Calculated properties

crystal; space group; system; theory; electronic DOS in a window of about ±0.4 eV centered on the Fermi energy [states/eV per atom]; energy difference ΔE with respect to the unstrained lattice [meV/atom]; mean biaxial stress (tension positive) [GPa]
HfTi₂W₃N₆; P3m1; +2% equibiaxial strain in (0001); DFT-r2SCAN; 0.385; 14.81; 11.38